Calculated properties

Compound & Space group & Case & Method & Remark & Enthalpy of formation [eV atom⁻¹] & experiment \\
\hline
LiSnP & P4/nmm, no. 129 & - & RPBE+D3 & - & -0.08 & - \\
HfSiC2 & P-4m2 & - & GGA-PBEsol & - & 0.01 & - \\
InBN2 & P-4m2 & - & GGA-PBEsol & - & -0.12 & - \\
TiVC₂ & P4/mmm, no. 123 & - & PET-OMat-S (machine-learned potential) & - & -0.68 & - \\
HfMoCP & P3m1, no. 156 & - & PW91 & - & -0.51 & - \\
ScCu₂ & I4/mmm, no. 139 & - & DFT-LDA & - & -0.27 & - \\
HfZr₂C₃ & I4/mmm, no. 139 & - & r²SCAN & - & -1.09 & - \\
Ti₂MoCN₂ & I4mm, no. 107 & - & r2SCAN+SOC & doubtful: it includes the strain energy of another functional's geometry & -1.14 & - \\
Ta3Ag & Pm-3m & - & PET-OMat-S (machine-learned potential) & - & 0.27 & - \\
HfTaSi & Ima2, no. 46 & - & GGA-PBEsol & - & -0.69 & - \\
AlB2-type TaB₂ & - & - & GGA-PBE & - & -0.65 & formation enthalpy -209.3 kJ/mol, or -0.7231 eV/atom (hexagonal) \\
ZrHf₂C₃ & P3̄m1, no. 164 & - & GGA-PBE & doubtful: it includes the strain energy of another functional's geometry & -0.97 & - \\
YSc₂InN₄ & Cmmm, no. 65 & - & r²SCAN & - & -1.54 & - \\
Hf2Li & I4/mmm & - & GGA-PBEsol & - & 0.16 & - \\
fluorite-type PtGa₂ & - & - & GGA-PBE & - & -0.57 & - \\
WTa₂ & P3̄m1, no. 164 & - & SevenNet-0 (machine-learned potential) & - & -0.14 & - \\
Ru₃Ni & P6̄m2, no. 187 & - & DFT-LDA & - & 0.07 & - \\
Li₄SeS & R3̄m, no. 166 & 2:2 superlattice & PET-OMat-S (machine-learned potential) & - & -1.31 & - \\
AuNi₂Si & Fm3̄m, no. 225 & - & r²SCAN & - & -0.08 & - \\
PdAg2Sn & Fm-3m & - & DFT-LDA & - & -0.10 & - \\
β-PbO₂ & P4₂/mnm, no. 136 & - & LAK & doubtful: it includes the strain energy of another functional's geometry & -1.08 & formation enthalpy -277 kJ/mol (tetragonal) \\
GaAl2As2Sb & I-4m2 & - & r²SCAN & - & -0.41 & - \\
Pb4TeSe3 & Pm-3m & - & r²SCAN & - & -0.61 & - \\
LiCdPS₄ & I4̄, no. 82 & - & PET-OMat-S (machine-learned potential) & - & -0.64 & - \\
In2AlSb2As & I-4m2 & - & r²SCAN & - & -0.28 & - \\
NaCl-type YSe & - & - & PET-OMAD-S (machine-learned potential) & - & -1.86 & - \\
A15 Nb₃Ga & Pm3̄n, no. 223 & - & SCAN & doubtful: it includes the strain energy of another functional's geometry & -0.25 & - \\
Ti₃CdN & Pm3̄m, no. 221 & - & PET-OMat-S (machine-learned potential) & - & -0.84 & - \\
WMoIrAg & Pmm2, no. 25 & - & rVV10 & - & 0.20 & - \\
InGa₂Sb₃ & I4̄m2, no. 119 & - & PET-OMAD-S (machine-learned potential) & - & -0.10 & - \\
TiIn₂ & P4/mmm, no. 123 & - & SevenNet-l3i5 (machine-learned potential) & - & -0.06 & - \\
RhAgCu₂ & P4/mmm, no. 123 & - & AM05 & - & 0.12 & - \\